yttrium molybdenum nitride YMoN₃ (space group Pna2₁, No. 33); r²SCAN with the gap of HSE06, with independent particles; k (film, λ = 633 nm): 0.00; Re(ñ) of the film at 633 nm: 3.78